## titanium dioxide in P6_222, hexagonal
PBE results
calculated density: 2.20 g/cc
ΔE vs. competing phases: 39 meV/atom
cohesive energy (E_coh): 6.86 eV per atom
lab value: TiO2 (phase not stated): cohesive energy = 456 kcal/mol (total bonding energy per mole of formula units); TiO2 (rutile, P42/mnm): density = 4.25 g/cm³

## NiAs-type NiBi in P63/mmc
PBEsol results
calculated density: 11.79 g/cc
Fermi-level density of states: 0.65 per eV per atom

## Sr2NiRuO6 in P4/mbm
r2SCAN results
calculated density: 6.15 g/cc
ΔE vs. competing phases: 54 meV/atom
cohesive energy (E_coh): 5.16 eV per atom
Fermi-level density of states: 0.22 per eV per atom

## Mn2SrO4 in Ama2, orthorhombic
r2SCAN+U+rVV10 results
calculated density: 5.32 g/cc
ΔE vs. competing phases: 32 meV/atom